DFT results

- KSrYWO6 (F-43m): DFT-r2SCAN NN W–O separation 1.92 Å, NN Y–O separation 2.22 Å, NN K–O separation 2.93 Å, NN Sr–O separation 2.93 Å
- C12H12CdCl2N4 (P-1): r²SCAN+rVV10 NN N–H separation 1.02 Å, NN C–H separation 1.08 Å, NN C–N separation 1.32 Å, NN Cd–N separation 2.29 Å, NN H–Cl separation 2.39 Å, NN Cd–Cl separation 2.49 Å
- Ca6Co3FeO12 (C2): r²SCAN+U NN Co–O separation 1.90 Å, NN Fe–O separation 2.05 Å, NN Ca–O separation 2.32 Å
- Sr3Bi2O (Pbam): r²SCAN+rVV10 NN Sr–O separation 2.36 Å, nearest-neighbour spacing d(Bi–Bi) 3.02 Å
- HoRh2Si2 (I4/mmm): DFT-r2SCAN NN Rh–Si separation 2.38 Å, NN Ho–Si separation 3.09 Å
- La3RhSn3 (C2/m): DFT-r2SCAN NN Rh–Sn separation 2.70 Å, nearest-neighbour spacing d(Sn–Sn) 2.97 Å, NN La–Rh separation 3.16 Å, NN La–Sn separation 3.28 Å
- ZrNi5Si2 (Immm): DFT-r2SCAN NN Ni–Si separation 2.21 Å, NN Zr–Si separation 2.80 Å
- (H3O)Br·H2O (P21/c): r²SCAN+rVV10 NN O–H separation 0.98 Å, NN H–Br separation 2.16 Å